Within HSE, LiRb2SbCl6 (space group Fm-3m, No. 225) (in the Rb2LiAlCl6 lattice) is found to have an average nearest-neighbor distance of 2.635 Å and an average of the 6 shortest interatomic distances from the Sb site of 2.569 Å. Al5GaP3As3 (space group Pmm2, No. 25) (in the GaAl5P3Sb3 lattice) was studied in r²SCAN, where its average nearest-neighbor distance equals 2.495 Å and its average of the 4 shortest interatomic distances from the As site equals 2.548 Å. Within r²SCAN, TaNbRu4Ir2 (space group I4/mmm) (on the lattice of TaNbRu4Ni2) is found to have an average nearest-neighbor distance of 2.673 Å and an average of the 12 shortest interatomic distances from the Ir site of 2.686 Å. LuBr2Cl (space group P1) (on the lattice of InBr2Cl) was studied in r2SCAN+rVV10, where its average nearest-neighbor distance equals 2.644 Å and its average of the 6 shortest interatomic distances from the Lu site equals 2.671 Å. ordered HgS0.75Te0.25 (space group R3m, No. 160) (in the Cd4S3Te lattice) was studied in r²SCAN, where its average nearest-neighbor distance equals 2.577 Å and its average of the 4 shortest interatomic distances from the Hg site equals 2.624 Å. AgKSe (space group P4/nmm, No. 129) ([001]–[110] shear strain: +5.4%) was studied in HSE, where its average nearest-neighbor distance equals 2.966 Å, its shortest bond length from Se to its first coordination sphere equals 2.794 Å and its longest Se–neighbour distance in the first coordination sphere equals 2.825 Å. scheelite-type barium tungstate (space group I4_1/a, No. 88) (-3% biaxial (001) strain at constant perpendicular cell length) was studied in r²SCAN, where its average nearest-neighbor distance equals 1.930 Å, its shortest bond length from Ba to its first coordination sphere equals 2.692 Å and its longest Ba–neighbour distance in the first coordination sphere equals 2.702 Å. Al2CoIr (space group Fm-3m, No. 225) (in the IrRhAl2 lattice) was studied in r²SCAN, where its average nearest-neighbor distance equals 2.586 Å and its average of the 8 shortest interatomic distances from the Co site equals 2.586 Å. Within r²SCAN, GaCuBa (space group P-6m2, No. 187) (in the BaPdGa lattice) is found to have an average nearest-neighbor distance of 2.868 Å and an average of the 3 shortest interatomic distances from the Cu site of 2.541 Å. Within r2SCAN+D3(BJ), I8BrCl3 (space group P1) (-2.25% biaxial strain in the (100) plane, other dimensions held) is found to have an average nearest-neighbor distance of 2.658 Å, a shortest bond length from I to its first coordination sphere of 2.402 Å and a longest I–neighbour distance in the first coordination sphere of 3.565 Å. AlRh2W (space group I4/mmm, No. 139) (in the TaRh2Al lattice) was studied in GGA-PBEsol, where its average nearest-neighbor distance equals 2.696 Å and its average of the 12 shortest interatomic distances from the W site equals 2.747 Å. AlNiRuMn (space group F-43m, No. 216) (uniaxially strained by +2.25% along [001], zero transverse strain) was studied in r²SCAN, where its average nearest-neighbor distance equals 2.563 Å, its shortest bond length from Mn to its first coordination sphere equals 2.563 Å and its longest Mn–neighbour distance in the first coordination sphere equals 2.563 Å. Within r²SCAN, Li2MgSiTe4 (space group I-42m, No. 121) (uniaxially strained by +2% along [100], zero transverse strain) is found to have an average nearest-neighbor distance of 2.630 Å, a shortest bond length from Li to its first coordination sphere of 2.751 Å and a longest Li–neighbour distance in the first coordination sphere of 2.755 Å. MoZn3O6 (space group R3, No. 146) (+2% biaxial (0001) strain at constant perpendicular cell length) was studied in r²SCAN, where its average nearest-neighbor distance equals 1.890 Å, its shortest bond length from Mo to its first coordination sphere equals 1.794 Å and its longest Mo–neighbour distance in the first coordination sphere equals 1.794 Å. Within r²SCAN, GeS2 (germanium disulfide) (space group Fdd2, No. 43) ([001]–[010] shear strain: +3%) is found to have an average nearest-neighbor distance of 2.226 Å, a shortest bond length from S to its first coordination sphere of 2.220 Å and a longest S–neighbour distance in the first coordination sphere of 2.233 Å. CdHfO3 (cadmium hafnate) (space group R-3, No. 148) (+2.4% biaxial (10-10) strain at constant perpendicular cell length) was studied in HSE, where its average nearest-neighbor distance equals 2.108 Å, its shortest bond length from Hf to its first coordination sphere equals 2.061 Å and its longest Hf–neighbour distance in the first coordination sphere equals 2.166 Å.